Simulation summary

- unmodified molybdenum (110), ordered monolayer of the carboxylic acid C13H10O2 (R-COOH → RCOO* + ½ H2, R = biphenyl-4-yl), 3.58 molecules/nm², 1 per cell: rev-vdW-DF2 (remark: not checked against measurements; a carboxylate has bent over, and binds through its carbon too) reaction energy per molecule (from the uncoated surface and the gas, negative if favourable) -2.90 eV, reaction energy per area (from the uncoated surface and the gas, negative if favourable) -10.4 eV/nm²
- doubly H-occupied O vacancy in a-InGaZnO4 (quench rate 3×10¹² K/s), averaged over sites: HSE06 + transition-state theory with r2SCAN prefactors (remark: a learned potential made the glass; not checked against measurements; in r2SCAN it would probably ionise first at some sites) log10 of the lowest-barrier hop's rate per second (charge 0, from two H on metals to one H on metal and a hydroxyl, at 100 °C) -4.2, log10 of the lowest-barrier hop's rate per second (charge 0, from two H on metals to one H on metal and a hydroxyl, at 250 °C) 0.7, log10 of the lowest-barrier hop's rate per second (charge 0, from two H on metals to one H on metal and a hydroxyl, at 400 °C) 3.5
- interstitial F at the (131) twin boundary in C54 TiSi2, most stable interstitial site, one solute atom per 0.73 nm², with a the shortest axis and c the longest: r2SCAN (remark: not checked against measurements) segregation energy from an interstitial site in bulk TiSi2 (negative if bound) -1.00 eV
- isolated neutral Ne–Te atom pair, for the lowest state found, signed by the polarity of the tellurium end: scalar-relativistic r2SCAN dipole moment (1.1 Å apart) -4.07 D, dipole moment (1.2 Å apart) -4.01 D, dipole moment (1.3 Å apart) -3.84 D, dipole moment (1.4 Å apart) -3.59 D, dipole moment (1.5 Å apart) -3.28 D, dipole moment (1.6 Å apart) -2.94 D
- YF3(010), reaction Y* + 3 F* + 3 HNMe2(g) → Y vacancy + Y(NMe2)3(g) + 3 HF(g) at a top Y atom (originally bonded to 8 F), 1.66 nm² cell: RPBE//r2SCAN+rVV10 (remark: r2SCAN+rVV10 missed its lab check on which materials etch) overall reaction energy per atom removed 8.09 eV
- substitutional F at the O site in a-InGaZnO with In:Ga:Zn = 3:1:2, where the removed O had bonds to Ga (1.85 Å), Zn (2.02 and 2.05 Å) and In (2.11 Å): DD-PBE0 (remark: a learned potential made the glass; not checked against measurements; one site in one model; the ion has left its site, so it's more like an interstitial near a neutral vacancy; includes a lasting rearrangement of the glass) transition level below conduction band (+1/-1) -0.46 eV
- gas-phase dissociation CuCl(NMe3)⁻ → CuCl⁻ + NMe3: ωB97M-V//ωB97X-D3(BJ) (remark: not checked against measurements; the ion is at best metastable; a dipole-bound anion wouldn't show in this basis) dissociation energy at 0 K 0.09 eV
- indium mononitride, Y_In: DD-RSH-CAM distance from the Y atom to its nearest neighbour, N (charge 0) 2.21 Å, displacement of the Y atom from the lattice site (charge 0) 0.02 Å
- reaction Al(CH3CH(CH3)O)* → Al* + CH3CH(CH3)O* on Al-terminated γ-TiAl(110): harmonic transition-state theory on r2SCAN+rVV10//rev-vdW-DF2 (remark: the same calculation in rev-vdW-DF2 missed its lab check on barriers; the saddle has no imaginary mode on a rigid slab; the slab's lower magnetic state isn't used) log10 of the forward rate constant in s⁻¹ (200 °C) 2.0, log10 of the forward rate constant in s⁻¹ (300 °C) 3.7, log10 of the forward rate constant in s⁻¹ (400 °C) 4.9, log10 of the backward rate constant in s⁻¹ (300 °C, per site at unit coverages) 8.6
- amorphous InGaZnO_x (In/Ga/Zn molar ratio 10/1/1), Ga atom (bonded to 4 O; 3.82 Å from the defect) at an O vacancy holding two H (charge 0; as two H on metals; the missing O was bonded to 2 In, 1 Ga and 1 Zn; nearest metals Ga at 2.2 Å, Zn at 2.2 Å, In at 2.2 Å, In at 2.3 Å and In at 3.6 Å): r2SCAN (remark: not checked against measurements; a learned potential made the glass; with the core hole its sign may differ) initial-state Ga 1s binding-energy shift (relative to its element's mean in the defect-free film) 0.13 eV, initial-state Ga 1s binding-energy shift (relative to the same atom without the defect) -0.02 eV
- the reaction CH3CH2CH2CH2* → CH3CH2CH2CH* + H* on Ni(111): optB88-vdW//rev-vdW-DF2 (remark: not checked against measurements) reaction energy (each species adsorbed separately) -0.22 eV
- Ni_Pt defect in a free-standing 1T-PtS2 monolayer: HSE06 most stable charge with Fermi level in mid gap 0.00 e, highest stable charge 0.00 e, lowest stable charge -1 e